formula, space group, system, theory, remark, result
CCHCHCCO adsorbed on Rh(211), -, -, rev-vdW-DF2, -, "shortest C-Rh distance (adsorbate C, surface Rh) 1.99 Å; longest C-C bond length in the adsorbate 1.48 Å; C–H bond length in the adsorbate 1.10 Å; C–O bond length in the adsorbate 1.22 Å"
Ti adatom on Al-terminated Cmmm Al2Ti(001), -, "unreconstructed, most stable termination, a < b", r2SCAN meta-GGA, not checked against measurements; its lowest form is Ti on Al's site plus Al adatom; uses lower magnetic states in which it wasn't relaxed; this ideal face wouldn't be stable in equilibrium, "effective attempt frequency ν* (Vineyard) for migration along [100] 380 THz; ν_imag at the saddle point (magnitude), along [100] 2.4 THz"
monolayer GeSe (SnS type), -, "-2% in-plane biaxial strain, no polar off-centering, same unit cell as the polar structure", DFT-LDA, not checked against measurements, energy relative to the polar phase 10.09 meV per 4-atom cell
the gas-phase dissociation TeO2Br → TeO2 + Br, -, -, ωB97M-V//ωB97X-D3(BJ), not checked against measurements, bond dissociation energy at 0 K 0.68 eV
clean (0001) surface of ruthenium, -, "reaction [C6H15O3Si]* + Ru(tmm)(CO)3 → [C6H15O3Si]Ru(tmm)(CO)2* + CO (Ru(tmm)(CO)3 = tricarbonyl(trimethylenemethane)ruthenium) at a full inhibitor layer of trimethoxy(propyl)silane (bound by Si(nPr)(OMe)3 → SiC6H15O3* + ½ H2; 1.9 per nm²), in-plane cell area 1.57 nm², pressure of the gas 10 Pa", transition-state theory on r2SCAN+rVV10, not checked against measurements; an unconfirmed saddle; the separated products may be too high; with estimated vibrations, "log10 of the net rate per site in s⁻¹ at 150 °C, ignoring competing reactions -17.9; log10 of the net rate per site in s⁻¹ at 250 °C, ignoring competing reactions -14.7; log10 of the net rate per site in s⁻¹ at 350 °C, ignoring competing reactions -12.5"
Si36O75H6 model of amorphous SiO2 with a 1:6 OH-to-Si ratio, -, "one H2O molecule, at the transition state in the bottleneck of one simulation cell, within a ring of 12 Si and 12 O, centered 2.13 Å from the nearest atom of the unperturbed glass, shortest contact H···O 1.93 Å", r2SCAN+rVV10, the glass is a bond-switching model; a lower path may be missing, "ω_harm of the guest (highest mode, fixed host) 3790 cm-1; rigid-host harmonic frequency ω of guest mode 2 (in descending order of frequency) 3700 cm-1; 3rd largest harmonic wavenumber of the guest species with the host immobilized 1610 cm-1; 4th highest harmonic vibrational wavenumber of the guest in the rigid glass 550 cm-1; 5th highest harmonic vibrational wavenumber of the guest in the rigid glass 520 cm-1; 6th highest harmonic vibrational wavenumber of the guest in the rigid glass 420 cm-1"
amorphous SiO2 with 4.1 OH per nm², -, "Zr atom (in Cl2Zr; bonded to 2 Cl, and to 2 O of the surface) of the adsorbed product of the step O-H* + O-ZrCl3* → (O)2ZrCl2* + HCl (earlier: ZrCl4 binds at O-H and loses Cl as HCl), coverage 0.69 per nm²", HSE06 ΔSCF on r2SCAN+rVV10 geometries, "its lab check passed, but had no case like this; one small patch, and a learned potential made the glass; the surface is metastable, as it has a lower form; its calibration, in a metal, may not carry over; the product may have lower forms; less sure for a transition metal in a compound", Zr 3d5/2 core-electron binding energy (CEBE) from the adsorbate-free substrate's vacuum level on a scale anchored to one measured line 188.62 eV
monoclinic HfO2, P2_1/c, "Pd-on-Hf substitution, total spin moment of 1 μB in the -3 charge state and 0 μB in the -4 charge state", r2SCAN meta-GGA, "it has rearranged away from the named sites; a lower electronic state was found; one vibration describes it poorly; the host also self-traps holes; such barriers missed their lab check, and real ones can be far lower", "classical hole trapping barrier from configuration-coordinate potential energy curves, defect charge -4 before capture 2.50 eV; E_b (Marcus), hole capture, q = -4 0.68 eV"
Ge dangling bond (backed by three O) with added H near the interface of nitrided GeO2 on Ge(001), -, 5.1 Å into the a-GeO2 from interface 1, HISS, one site in one model; the defect moves or rebonds away from this site; a lower structure may be missing; not checked against measurements, energy gained on binding a free hydrogen atom when the Fermi level lies at the valence band maximum of germanium 3.30 eV
Al(CH3)2ClI adsorbed on Al/Sc-terminated Al3Sc(111), -, -, RPBE//rev-vdW-DF2, "the same calculation in rev-vdW-DF2 missed its lab check; some starts fell apart, so it may be short-lived", formation energy w.r.t. Al(s) + CH4(g) + HCl(g) + HI(g) + H2(g) -1.51 eV
decomposition of adsorbed CH3C(CH)NC(CH3)N to adsorbed CH3C(CH)N and adsorbed CH3CN on Al/Ni-terminated NiAl(110), -, -, rev-vdW-DF2, not checked against measurements, reaction energy with each species adsorbed separately 0.34 eV
monoclinic (P21/c) HfO2 where Al and Ti occupy 12.5% and 6.25% of the cation sites and compensating vacancies occupy 3.12% of the O sites, -, "fully relaxed, single Hf26Al4Ti2O62 SQS", HSE06 hybrid DFT, not checked against measurements, short lattice constant of the pseudocubic cell 5.076 Å; b_pc (a_pc ≤ b_pc ≤ c_pc) 5.091 Å; largest pseudocubic lattice parameter 5.268 Å
reaction Mo(PhEt)2* → Mo(cyclo[C(CHCH3)CHCHCHCHCH])(PhEt)* + H* on Mo(110) precovered with 4.6 O per nm², -, "1.75 nm² cell, PhEt: ethylbenzene", RPBE//rev-vdW-DF2, any barrier to entering the layer is left out, TS energy vs. gas-phase reactant 1.03 eV
Nb2N, P-31m, "H trapped at a vacancy of N, symmetry-distinct N site of lowest energy, H–Nb coordination number 6, vacancy creation included, H2 gas and elemental N as reservoirs", r2SCAN+rVV10 on rescaled r2SCAN geometries, not checked against measurements, E_sol (no ZPE) 3.14 eV; solution energy with zero-point vibrational energy (ZPVE) evaluated at the r2SCAN level 3.15 eV
the gas-phase dissociative ionization e⁻ + WO2I2 → WO2I + I⁺ + 2 e⁻, -, -, ωB97M-V//ωB97X-D3(BJ), "not checked against measurements; includes a large, rough spin-orbit shift", thermodynamic energy threshold E_thr at 0 K 13.38 eV
zinc-blende InP, F-43m, "As-on-P substitution, N_defect = 1E+20 cm-3, zero defect charge", PBEsol (partly with r2SCAN force constants) + T-matrix and Boltzmann transport, the same calculation in r2SCAN missed its lab check, "avg. phonon-defect scattering rate (ΔM only, f = 0.5 THz) 0.0090 ns⁻¹; avg. phonon-defect scattering rate (ΔM only, f = 1 THz) 0.22 ns⁻¹; avg. phonon-defect scattering rate (ΔM only, f = 1.5 THz) 3.4 ns⁻¹; avg. phonon-defect scattering rate (ΔM only, f = 2 THz) 4.8 ns⁻¹; avg. phonon-defect scattering rate (ΔM only, f = 3 THz) 0.61 ns⁻¹"